| Formula | System | Method | Work function [eV] |
|---|---|---|---|
| BiTaSe4 | sheet | MS2 | 5.6 |